[r2SCAN meta-GGA] orthorhombic GaLaZn2 (Amm2, No. 38): elastic stiffness constant C44 = 39.4 GPa, elastic stiffness constant C55 = 37.0 GPa, elastic stiffness constant C66 = 35.1 GPa
[r2SCAN meta-GGA] orthorhombic Ba2Bi2O7 (Imma, No. 74): elastic stiffness constant C44 = 64.8 GPa, elastic stiffness constant C55 = 44.7 GPa, elastic stiffness constant C66 = 70.9 GPa
[r²SCAN+rVV10] monoclinic AsBa2Rh (P21/m, No. 11): elastic stiffness constant C46 = 0.2 GPa
[r²SCAN+rVV10] monoclinic Se5TeY4 (C2/m, No. 12): elastic stiffness constant C11 = 108 GPa, elastic stiffness constant C12 = 24.1 GPa, elastic stiffness constant C13 = 25.6 GPa, elastic stiffness constant C22 = 100 GPa, elastic stiffness constant C23 = 29.8 GPa, elastic stiffness constant C33 = 51.2 GPa